Relaxed structures from a DFT study of interstitial O near the interface of amorphous Al2O3 on amorphous InGaZnO4

They can include metastable forms and reference structures, such as a clean host or a free molecule. Learned potentials proposed many of the starting structures, and made any amorphous part.

A periodic cell (Al52Ga20In20O159Zn20, charge -1, net moment 1 μB), relaxed in r2SCAN:
271
Lattice="11 0 0 0 11 0 0 0 25.6374" pbc="T T T"
O 7.561 9.448 0.236
O 0.24 9.877 0.286
Ga 8.266 3.739 0.403
In 2.552 3.924 0.536
Zn 6.88 0.194 0.674
Zn 3.501 0.496 0.686
O 5.71 7.198 0.726
Ga 5.686 5.306 1.109
In 10.936 6.099 1.117
In 3.562 7.497 1.131
In 9.384 9.042 1.084
O 5.847 3.168 1.211
O 8.975 5.306 1.163
O 1.357 7.679 1.152
O 3.831 5.37 1.353
O 3.326 9.772 1.623
O 3.064 2.157 1.656
O 9.053 2.628 1.672
Zn 10.964 2.852 1.678
O 0.382 0.927 1.78
Zn 1.45 9.602 1.861
O 0.927 4.452 2.174
O 5.803 0.235 2.356
Ga 5.817 2.054 2.603
O 9.673 7.508 2.561
O 8.815 10.512 2.574
O 6.416 5.535 2.893
Zn 8.478 5.795 3.006
O 4.332 7.69 3.129
Ga 10.383 0.261 3.16
Ga 2.871 1.999 3.458
O 0.438 9.697 3.535
In 4.318 9.868 3.497
Zn 8.862 2.822 3.583
O 1.132 6.706 3.732
O 7.163 2.02 3.87
O 4.622 2.656 3.91
Zn 5.033 4.66 4.002
Ga 1.372 4.862 3.963
Ga 10.785 7.937 3.978
O 2.948 0.343 4.191
O 1.643 2.992 4.348
O 9.371 4.511 4.292
In 6.085 7.315 4.31
In 7.454 10.887 4.257
Zn 2.939 7.105 4.358
O 6.068 9.382 4.501
O 10.109 1.425 4.561
O 3.244 5.161 4.567
O 7.976 6.901 5.041
Zn 1.641 10.155 5.049
O 3.03 8.837 5.175
Ga 5.769 2.392 5.528
O 6.222 4.202 5.552
Zn 0.128 2.919 5.653
O 8.823 10.084 5.653
O 10.719 8.101 5.773
O 0.87 4.887 5.892
O 6.681 0.905 6.049
In 8.313 4.991 5.993
O 5.096 6.814 6.133
In 2.812 4.032 6.366
O 4.167 2.318 6.573
In 9.833 0.526 6.711
Zn 0.356 6.524 6.742
In 8.755 8.237 6.69
O 0.909 10.745 6.751
In 3.995 8.328 6.971
Zn 2.781 0.911 7.077
O 9.74 2.635 7.069
O 1.515 2.517 7.161
Zn 5.676 5.394 7.391
O 9.466 6.27 7.389
O 4.232 10.418 7.357
O 1.847 7.657 7.599
O 7.455 4.468 7.831
O 7.054 8.829 7.846
In 6.438 10.865 7.804
Ga 0.882 9.251 7.867
O 4.012 4.517 8.006
O 8.487 0.434 8.389
Ga 4.413 2.736 8.525
O 10.174 8.937 8.481
In 8.11 2.599 8.55
O 6.09 1.938 8.653
In 0.306 3.106 8.786
Zn 8.571 5.574 9.035
O 3.338 1.207 9.09
O 4.261 8.363 9.094
O 5.955 6.127 9.278
O 1.99 9.772 9.335
Ga 3.91 10.254 9.258
O 10.954 1.145 9.451
O 9.518 3.897 9.631
Zn 2.306 7.622 9.571
In 6.358 8.162 9.697
O 5.675 10.514 9.945
Zn 1.653 0.559 10.018
O 1.77 3.946 9.984
Ga 10.03 7.982 10.086
O 8.367 7.122 10.222
In 9.385 0.228 10.41
O 4.586 3.433 10.374
Ga 4.747 5.302 10.368
O 0.527 6.983 10.357
Zn 6.035 1.511 10.612
O 7.991 1.781 10.668
O 3.245 6.431 10.765
Ga 2.922 3.034 11.193
O 9.81 9.415 11.289
O 2.21 1.411 11.622
In 1.304 5.406 11.57
In 9.248 3.106 11.683
O 3.461 9.396 11.813
O 5.962 8.502 11.908
O 5.47 5.954 12.028
Zn 7.548 6.396 11.987
Ga 4.28 7.555 11.967
O 0.095 3.708 12.207
O 5.186 1.374 12.316
Zn 5.089 10.429 12.271
O 8.09 4.641 12.39
O 10.124 1.095 12.501
O 2.904 4.248 12.547
Ga 0.957 1.271 12.932
Ga 9.859 8.95 13.105
O 8.329 7.836 13.184
Ga 2.35 9.142 13.291
O 0.615 8.313 13.353
Zn 4.356 5.023 13.479
O 3.326 7.353 13.499
O 0.672 5.682 13.582
Ga 6.718 8.523 13.743
Ga 5.92 2.169 13.773
O 7.788 2.275 13.767
O 1.543 10.781 13.835
O 6.337 10.31 13.947
Al 0.206 4.043 14.004
Al 7.845 4.143 14.074
O 5.915 3.981 14.177
O 0.961 2.445 14.293
O 9.534 10.044 14.539
Al 0.689 7.043 14.622
In 9.373 1.174 14.657
O 9.559 3.898 14.674
O 7.55 5.626 15.042
O 5.713 7.737 15.112
O 3.121 9.27 15.066
Al 3.729 7.555 15.345
O 5.299 1.465 15.419
O 4.194 5.723 15.421
O 10.194 7.383 15.467
Al 1.951 10.479 15.579
Al 6.245 10.971 15.58
O 2.02 6.805 15.716
O 3.052 3.403 15.836
Al 5.912 5.401 15.838
O 0.722 4.287 15.93
Al 9.814 9.07 16.044
O 7.866 0.388 16.143
Al 1.399 2.508 16.067
Al 2.471 5.075 16.093
Al 8.674 6.569 16.076
O 2.277 0.996 16.324
O 8.167 8.324 16.342
O 0.495 9.708 16.312
O 10.509 1.934 16.399
Al 4.452 2.635 16.526
Al 9.927 3.805 16.533
O 5.561 9.741 16.624
O 8.263 3.096 16.822
Al 6.456 8.151 16.841
O 5.606 3.963 16.897
O 9.36 5.416 17.174
O 6.624 6.38 17.232
O 3.962 7.77 17.32
Al 8.185 1.443 17.478
O 2.756 10.161 17.803
Al 6.995 3.663 17.899
O 2.38 5.253 17.863
O 1.498 2.591 18.038
Al 4.317 9.432 17.973
Al 0.989 9.585 18.023
O 4.123 1.93 18.11
Al 2.531 1.01 18.249
Al 2.714 6.928 18.321
O 6.798 1.984 18.398
O 10.353 3.59 18.429
O 10.112 9.153 18.449
O 1.262 7.913 18.478
O 5.539 10.771 18.524
Al 10.867 1.838 18.629
O 0.775 0.203 18.734
O 9.299 0.886 18.681
O 6.532 8.358 18.668
Al 1.139 4.288 18.773
Al 7.1 6.634 19.021
Al 9.39 5.077 19.083
O 7.45 4.723 19.197
Al 10.587 7.521 19.234
Al 5.374 1.546 19.323
O 8.857 6.861 19.265
O 0.156 5.759 19.361
Al 9.418 10.365 19.585
O 4.367 9.143 19.841
O 3.384 6.623 19.937
Al 6.225 9.692 19.867
O 2.832 0.804 20.108
O 0.32 1.907 20.393
O 1.896 4.063 20.416
O 5.906 6.302 20.355
O 7.883 10.134 20.38
Al 1.02 0.208 20.629
O 5.901 2.86 20.608
O 5.519 0.389 20.728
O 9.566 4.673 20.842
Al 4.724 7.618 20.805
O 1.943 9.612 20.886
Al 3.586 10.418 20.923
Al 6.071 4.624 20.959
O 10.892 7.701 20.981
O 10.375 10.464 21.023
Al 2.826 5.41 21.082
Al 10.807 5.922 21.415
Al 1.17 2.869 21.537
O 6.17 8.694 21.483
O 4.287 4.633 21.783
Al 1.526 8.111 21.792
Al 6.554 1.678 21.878
O 1.545 6.209 21.997
O 3.5 7.987 22.102
Al 7.573 9.605 22.071
O 8.239 2.304 22.335
Al 8.968 4.136 22.399
O 7.195 4.804 22.386
O 0.983 0.482 22.475
O 2.593 2.491 22.645
O 0.043 3.625 22.637
O 3.827 10.876 22.719
Al 10.585 10.267 22.801
O 6.865 0.053 22.915
O 9.767 5.952 22.946
Al 4.081 3.366 23
O 9.027 9.095 22.953
O 5.547 2.374 23.191
Al 2.434 0.82 23.303
O 0.707 8.861 23.303
Al 9.299 7.456 23.701
Al 4.118 7.823 23.704
Al 5.288 10.764 23.732
Al 6.636 5.72 23.785
O 5.078 6.406 23.759
Al 8.725 1.753 23.954
O 10.001 0.524 24.205
O 7.619 7.147 24.227
Al 0.061 3.842 24.347
O 5.324 9.075 24.27
O 9.251 3.543 24.363
O 4.053 3.461 24.769
O 2.794 8.007 24.816
O 2.107 0.455 24.959
Al 1.008 8.38 25.029
Al 5.678 2.575 25.07
O 5.136 0.744 25.226
O 7.459 1.865 25.215
O 6.708 4.608 25.199
O 0.987 5.083 25.167
O 10.251 7.624 25.213
Al 6.548 8.181 25.205
O 0.573 2.527 25.405
Al 0.414 0.7 25.532

A periodic cell (Al52Ga20In20O159Zn20, charge +1, net moment 1 μB), relaxed in HSE06:
271
Lattice="11 0 0 0 11 0 0 0 25.6374" pbc="T T T"
O 7.587 9.47 0.239
O 0.266 9.908 0.241
Ga 8.288 3.746 0.337
In 2.589 3.951 0.519
O 5.686 7.184 0.626
Zn 6.914 0.23 0.67
Zn 3.572 0.534 0.703
Ga 5.694 5.308 1.09
O 8.99 5.316 1.082
In 3.577 7.516 1.089
O 1.393 7.707 1.127
In 9.414 9.074 1.086
O 5.891 3.221 1.186
In 10.963 6.126 1.17
O 3.843 5.394 1.312
O 3.086 2.208 1.643
O 9.076 2.667 1.628
Zn 10.984 2.876 1.635
O 3.349 9.786 1.587
O 0.401 0.951 1.746
Zn 1.473 9.64 1.834
O 0.928 4.458 2.187
O 5.771 0.288 2.288
O 9.677 7.516 2.534
O 8.826 10.546 2.538
Ga 5.82 2.093 2.576
O 6.4 5.575 2.866
Zn 8.454 5.784 2.938
Ga 10.396 0.285 3.123
O 4.337 7.702 3.087
Ga 2.878 2.012 3.442
Zn 8.857 2.828 3.545
O 0.43 9.708 3.497
In 4.311 9.878 3.459
O 1.108 6.702 3.699
O 7.167 2.009 3.833
O 4.627 2.664 3.892
Zn 5.021 4.679 3.993
Ga 1.375 4.859 3.968
Ga 10.781 7.95 3.958
O 2.938 0.337 4.126
In 7.452 10.904 4.223
O 9.299 4.532 4.26
Zn 2.924 7.109 4.285
In 6.06 7.349 4.309
O 1.666 2.99 4.359
O 6.069 9.41 4.412
O 10.116 1.436 4.527
O 3.232 5.169 4.574
O 7.93 6.925 5.041
Zn 1.643 10.161 5.021
O 3.014 8.826 5.138
Ga 5.737 2.392 5.515
O 6.19 4.199 5.533
O 8.795 10.079 5.61
Zn 0.137 2.908 5.654
O 10.682 8.094 5.747
O 0.858 4.875 5.874
O 6.654 0.907 6.017
In 8.256 5.019 5.952
O 5.079 6.828 6.121
In 2.795 4.016 6.361
In 9.816 0.507 6.64
O 4.151 2.307 6.575
In 8.727 8.23 6.648
Zn 0.311 6.51 6.712
O 0.882 10.725 6.727
In 3.913 8.29 6.945
Zn 2.76 0.906 7.095
O 9.754 2.578 7.074
O 1.51 2.514 7.174
O 4.204 10.38 7.323
Zn 5.64 5.375 7.368
O 9.425 6.266 7.364
O 1.796 7.645 7.591
In 6.416 10.823 7.734
O 7.438 4.425 7.784
O 7.053 8.812 7.815
Ga 0.852 9.247 7.858
O 3.987 4.485 8.007
O 8.472 0.408 8.318
In 8.081 2.557 8.503
Ga 4.403 2.702 8.529
O 10.152 8.925 8.488
O 6.072 1.889 8.652
In 0.256 3.025 8.779
Zn 8.552 5.519 8.993
O 3.332 1.159 9.107
O 4.213 8.312 9.057
Ga 3.894 10.205 9.205
O 5.912 6.096 9.27
O 1.974 9.737 9.323
O 10.966 1.09 9.499
O 9.461 3.823 9.621
Zn 2.24 7.584 9.567
In 6.302 8.129 9.629
O 5.679 10.402 9.869
O 1.667 3.888 10.01
Ga 9.979 7.913 10.044
Zn 1.661 0.495 10.076
O 8.311 7.072 10.189
In 9.363 0.125 10.284
Ga 4.67 5.277 10.32
O 4.516 3.412 10.365
O 0.464 6.921 10.388
Zn 6.056 1.337 10.564
O 7.999 1.663 10.64
O 3.18 6.396 10.766
Ga 2.866 2.994 11.166
O 9.726 9.347 11.25
In 1.219 5.324 11.579
O 2.175 1.384 11.68
In 9.165 3.031 11.66
O 3.39 9.352 11.835
Zn 7.473 6.328 11.913
O 5.398 5.913 12.003
Ga 4.205 7.503 11.967
O 5.892 8.444 11.964
O 5.234 1.23 12.28
O 10.973 3.658 12.264
Zn 5.033 10.323 12.325
O 8.087 4.616 12.405
O 10.109 1.029 12.536
O 2.822 4.189 12.534
Ga 0.916 1.257 12.979
Ga 9.79 8.841 13.028
O 8.27 7.726 13.211
Ga 2.286 9.118 13.308
Zn 4.345 4.875 13.397
O 0.553 8.247 13.367
O 3.26 7.371 13.519
O 0.677 5.578 13.641
Ga 5.938 2.062 13.714
O 7.799 2.248 13.723
Ga 6.659 8.415 13.771
O 1.471 10.738 13.883
Al 0.07 3.989 14.032
O 5.871 3.862 14.061
Al 7.755 4.11 14.059
O 6.234 10.165 14.065
O 0.844 2.414 14.382
In 9.279 1.01 14.537
O 9.496 9.911 14.476
Al 0.666 6.973 14.609
O 9.456 3.972 14.791
O 7.438 5.585 15.079
O 3.035 9.226 15.13
O 5.716 7.595 15.246
O 4.087 5.687 15.332
Al 3.611 7.508 15.332
O 5.332 1.445 15.4
O 10.187 7.264 15.506
Al 1.847 10.423 15.62
Al 6.197 10.914 15.656
Al 5.782 5.658 15.813
O 1.945 6.76 15.76
O 3.082 3.372 15.851
Al 8.659 6.506 16.013
Al 9.796 8.984 15.954
O 7.86 0.33 16.08
Al 1.474 2.53 16.071
O 0.663 4.199 16.094
Al 2.463 5.047 16.083
O 2.154 0.956 16.339
O 10.13 1.795 16.4
O 8.181 8.25 16.369
O 0.388 9.684 16.406
Al 4.61 2.728 16.461
Al 9.804 3.67 16.593
O 5.676 4.106 16.829
O 5.524 9.751 16.814
Al 6.495 8.177 16.948
O 8.076 3.021 17.034
O 8.994 5.256 17.222
Al 8.491 1.376 17.341
O 3.929 7.653 17.295
O 6.634 6.338 17.372
Al 7.258 4.445 17.586
O 2.703 10.147 17.766
O 2.495 5.202 17.853
Al 4.168 9.29 17.858
O 4.253 1.844 17.963
O 1.493 2.561 18.058
Al 0.932 9.585 18.128
Al 2.563 0.99 18.178
Al 2.692 6.871 18.337
O 6.741 1.166 18.452
O 10.304 3.515 18.474
O 6.899 10.876 18.477
Al 1.135 4.315 18.649
O 1.332 7.935 18.56
O 6.652 8.386 18.743
O 10.191 9.128 18.675
O 9.364 0.886 18.801
Al 10.916 1.843 18.819
O 0.87 0.232 18.88
O 0.12 5.747 18.97
Al 9.445 5.056 19.225
Al 7.187 6.721 19.179
O 7.456 4.742 19.328
Al 10.659 7.452 19.324
O 8.92 6.834 19.379
Al 4.949 1.631 19.593
O 4.505 9.302 19.665
Al 9.438 10.348 19.696
O 3.43 6.717 19.95
Al 6.34 9.756 19.928
O 3.266 0.888 19.977
O 1.898 4.207 20.338
O 5.923 6.363 20.385
O 0.454 1.935 20.536
O 5.901 2.848 20.514
O 7.979 10.056 20.545
O 5.659 0.375 20.687
Al 0.952 0.198 20.774
Al 6.119 4.634 20.843
Al 4.788 7.7 20.778
O 1.986 9.716 20.843
Al 3.663 10.384 20.948
O 9.752 4.686 20.957
O 0.054 7.485 21.049
Al 2.919 5.462 21.069
O 10.382 10.464 21.142
Al 1.327 3.022 21.53
O 6.156 8.75 21.5
O 4.341 4.587 21.678
Al 6.603 1.655 21.82
Al 0.021 5.78 21.82
Al 1.608 8.155 21.804
O 3.575 8.268 22.017
O 1.795 6.28 22.143
Al 7.584 9.58 22.19
O 8.253 2.343 22.26
O 7.17 4.856 22.328
Al 8.855 4.21 22.414
O 2.7 2.462 22.547
O 1.034 0.438 22.567
O 0.452 4.007 22.656
O 3.894 10.944 22.701
O 6.934 0.088 22.95
Al 10.593 10.251 22.914
Al 4.149 3.379 22.955
O 9.052 9.077 23.038
O 5.602 2.384 23.128
O 9.754 5.935 23.096
Al 2.496 0.848 23.326
O 0.742 8.851 23.297
O 5.031 6.47 23.555
Al 4.139 7.926 23.645
Al 6.57 5.773 23.732
Al 5.339 10.838 23.736
Al 9.28 7.457 23.793
Al 8.735 1.761 23.885
O 10.001 0.543 24.189
O 9.321 3.546 24.206
O 7.572 7.179 24.196
Al 0.108 3.929 24.348
O 5.362 9.138 24.25
O 4.083 3.489 24.712
O 2.826 8.049 24.772
O 2.169 0.521 24.98
Al 5.727 2.644 25.032
Al 1.039 8.39 25.031
O 6.693 4.62 25.11
O 5.191 0.816 25.209
O 7.509 1.951 25.17
O 1.011 5.126 25.234
Al 6.557 8.232 25.209
O 0.58 2.559 25.342
O 10.267 7.654 25.25
Al 0.457 0.736 25.516

A periodic cell (Al52Ga20In20O159Zn20), relaxed in HSE06:
271
Lattice="11 0 0 0 11 0 0 0 25.6374" pbc="T T T"
O 7.609 9.511 0.271
O 0.307 9.929 0.269
Ga 8.331 3.803 0.365
In 2.623 3.96 0.51
Zn 6.893 0.267 0.612
O 5.726 7.199 0.64
Zn 3.631 0.531 0.7
Ga 5.714 5.317 1.131
O 9.036 5.36 1.121
In 3.609 7.53 1.073
O 1.425 7.715 1.117
In 9.443 9.1 1.109
O 5.87 3.227 1.189
In 0.003 6.147 1.152
O 3.863 5.415 1.316
O 3.099 2.213 1.623
O 9.099 2.694 1.629
Zn 0.006 2.894 1.639
O 3.38 9.757 1.552
O 0.437 0.978 1.759
Zn 1.515 9.635 1.846
O 5.643 0.318 2.145
O 0.958 4.472 2.176
O 9.725 7.536 2.548
Ga 5.83 2.076 2.565
O 8.899 10.526 2.61
O 6.432 5.572 2.895
Zn 8.506 5.806 2.978
O 4.396 7.715 3.08
Ga 10.467 0.298 3.154
Ga 2.909 2.001 3.419
In 4.403 9.891 3.403
Zn 8.858 2.803 3.548
O 0.496 9.712 3.516
O 1.166 6.706 3.692
O 7.185 1.926 3.801
O 4.654 2.654 3.892
Zn 5.065 4.669 4.034
Ga 1.41 4.855 3.954
Ga 10.841 7.953 3.963
O 2.993 0.312 4.074
O 9.298 4.506 4.273
Zn 2.985 7.104 4.272
In 6.115 7.364 4.308
O 6.19 9.429 4.322
O 1.704 2.975 4.35
In 7.614 10.902 4.352
O 10.125 1.457 4.52
O 3.261 5.16 4.569
Zn 1.736 10.14 5.014
O 7.978 6.916 5.054
O 3.098 8.806 5.146
Ga 5.725 2.341 5.526
Zn 0.113 2.868 5.626
O 6.222 4.136 5.552
O 0.854 4.839 5.835
O 10.729 8.06 5.751
O 8.913 10.115 5.772
O 6.656 0.872 6.038
In 8.274 4.995 5.971
O 5.139 6.797 6.109
In 2.786 3.958 6.319
O 4.126 2.248 6.551
Zn 0.34 6.465 6.702
In 8.784 8.208 6.69
O 0.99 10.67 6.736
In 9.944 0.466 6.925
In 3.966 8.244 6.955
Zn 2.756 0.857 7.101
O 9.732 2.564 7.101
O 1.484 2.491 7.159
O 4.236 10.332 7.343
Zn 5.646 5.337 7.383
O 9.464 6.225 7.373
O 1.847 7.572 7.586
O 7.455 4.424 7.805
O 7.068 8.768 7.824
Ga 0.913 9.171 7.848
In 6.419 10.788 7.763
O 3.974 4.444 7.96
O 8.422 0.381 8.415
In 8.054 2.551 8.535
Ga 4.365 2.677 8.52
O 10.2 8.868 8.452
O 6.038 1.885 8.623
In 0.244 3.023 8.768
Zn 8.592 5.494 9.014
O 3.315 1.127 9.081
O 4.234 8.261 9.063
O 10.938 0.976 9.237
Ga 3.891 10.15 9.222
O 5.913 6.052 9.277
O 1.987 9.692 9.331
Zn 2.261 7.5 9.567
In 6.324 8.084 9.646
O 9.478 3.803 9.662
O 5.667 10.379 9.876
Zn 1.625 0.493 9.999
O 1.613 3.887 10.038
Ga 9.999 7.904 10.048
O 8.333 7.043 10.198
In 9.37 0.187 10.372
O 4.47 3.392 10.364
Ga 4.699 5.245 10.362
O 0.472 6.888 10.383
Zn 6.019 1.325 10.528
O 7.932 1.732 10.627
O 3.203 6.345 10.772
Ga 2.828 3.012 11.193
O 9.732 9.333 11.222
O 2.106 1.392 11.612
In 1.138 5.29 11.634
In 9.143 3.001 11.716
O 3.401 9.308 11.806
O 5.905 8.405 11.936
O 5.426 5.867 12.029
Zn 7.529 6.331 11.968
Ga 4.222 7.464 11.959
O 5.2 1.198 12.233
O 10.078 0.957 12.268
Zn 5.037 10.286 12.295
O 10.982 3.55 12.353
O 8.145 4.624 12.488
O 2.779 4.193 12.583
Ga 0.813 1.227 12.881
Ga 9.783 8.928 13.023
O 8.284 7.784 13.203
Ga 2.266 9.076 13.262
Zn 4.349 4.857 13.441
O 0.515 8.258 13.385
O 3.248 7.314 13.479
Ga 5.994 1.986 13.636
O 0.361 5.607 13.576
O 7.855 2.175 13.709
Ga 6.658 8.414 13.771
O 1.461 10.726 13.779
O 5.877 3.776 14.033
O 6.262 10.181 14.022
Al 10.949 3.971 14.14
Al 7.707 4.091 14.108
O 0.429 2.178 14.405
O 9.49 10.029 14.472
Al 0.573 6.95 14.607
In 9.364 1.147 14.795
O 9.318 3.791 14.962
O 7.41 5.588 15.092
O 2.998 9.202 15.063
O 5.673 7.625 15.19
O 5.332 1.419 15.299
Al 3.611 7.481 15.287
O 4.124 5.655 15.358
O 10.128 7.263 15.546
Al 1.804 10.409 15.53
Al 6.186 10.91 15.625
O 2.984 3.309 15.702
O 1.937 6.713 15.652
O 0.702 4.234 15.853
Al 5.812 5.643 15.93
Al 9.747 8.993 15.908
Al 2.426 4.993 16.013
Al 1.249 2.489 16.073
Al 8.592 6.483 16.115
O 7.831 0.342 16.175
O 2.035 0.945 16.254
Al 4.497 2.672 16.289
O 8.133 8.291 16.316
O 0.35 9.672 16.338
O 10.377 1.932 16.646
O 5.466 9.758 16.737
Al 9.575 3.595 16.798
O 5.581 4.034 16.843
Al 6.453 8.242 16.897
O 9.052 5.246 17.265
O 3.888 7.671 17.252
O 7.941 2.805 17.44
O 6.561 6.477 17.364
O 4.18 1.708 17.718
O 2.65 10.144 17.669
Al 7.894 1.075 17.772
O 2.428 5.194 17.796
Al 4.125 9.32 17.794
O 1.494 2.598 18.011
Al 0.91 9.588 18.046
Al 2.5 0.994 18.063
Al 6.765 3.882 18.117
Al 2.676 6.86 18.286
O 10.303 3.571 18.546
O 1.328 7.946 18.513
O 6.45 0.426 18.56
Al 10.825 1.82 18.619
O 10.198 9.14 18.648
Al 1.134 4.293 18.706
O 6.705 8.547 18.689
O 0.822 0.228 18.805
O 9.273 0.825 18.817
O 0.17 5.768 19.101
Al 7.196 6.834 19.089
Al 9.428 5.135 19.169
Al 4.992 1.331 19.25
O 8.941 6.919 19.306
Al 10.685 7.491 19.307
O 5.732 2.995 19.43
O 7.413 4.924 19.362
O 4.511 9.414 19.605
Al 9.474 10.326 19.709
O 3.283 0.867 19.815
Al 6.373 9.98 19.785
O 3.478 6.741 19.88
O 1.96 4.186 20.346
O 0.458 1.952 20.417
O 5.995 6.566 20.421
O 7.974 10.174 20.521
Al 0.951 0.24 20.706
O 6.455 3.073 20.669
Al 4.796 7.847 20.712
O 5.591 0.573 20.809
O 2.025 9.777 20.85
O 9.689 4.785 20.935
Al 3.689 10.496 20.918
Al 6.234 4.903 20.976
Al 2.969 5.485 21.011
O 0.057 7.587 21.041
O 10.417 10.464 21.138
Al 1.305 2.995 21.495
O 6.098 8.94 21.457
O 4.438 4.625 21.62
Al 0.007 5.851 21.72
Al 1.631 8.203 21.788
Al 6.677 1.64 21.901
O 3.576 8.228 22.005
O 1.789 6.278 22.059
Al 7.577 9.633 22.143
O 8.327 2.368 22.341
Al 8.948 4.245 22.448
O 7.273 4.967 22.431
O 1.033 0.543 22.519
O 2.724 2.519 22.532
O 0.349 3.939 22.612
O 3.867 10.956 22.697
Al 4.187 3.432 22.926
Al 10.622 10.303 22.903
O 6.951 0.108 22.981
O 9.052 9.119 23.002
O 5.657 2.476 23.115
O 9.838 5.99 23.098
Al 2.498 0.9 23.315
O 0.773 8.912 23.297
O 5.074 6.459 23.593
Al 4.163 7.907 23.628
Al 5.328 10.819 23.696
Al 6.63 5.822 23.833
Al 9.321 7.51 23.776
Al 8.8 1.809 23.956
O 10.048 0.565 24.223
O 7.626 7.232 24.245
O 9.355 3.6 24.285
Al 0.154 3.945 24.335
O 5.374 9.135 24.251
O 4.111 3.536 24.688
O 2.845 8.039 24.75
O 2.197 0.535 24.968
Al 5.741 2.666 25.022
Al 1.068 8.422 25.028
O 5.189 0.846 25.131
O 7.523 1.968 25.189
O 6.745 4.659 25.182
O 1.06 5.144 25.211
O 10.295 7.701 25.246
Al 6.585 8.274 25.236
O 0.624 2.581 25.346
Al 0.504 0.753 25.536
